Q: What does r2SCAN+rVV10 give for Cs2NaScI6 (Fm-3m)?
A: The average volume per atom is 42.0 A^3/atom.

Q: What does r²SCAN give for CaSn2O5 (Pbam)?
A: The average volume per atom is 13.2 A^3/atom.

Q: What does PBEsol give for V3GeN (Cmcm)?
A: The average volume per atom is 11.5 A^3/atom.

Task: estimate the r2SCAN+rVV10 result for Ba2Ag2Te3 (C2/m).
Answer: average volume per atom 33.2 A^3/atom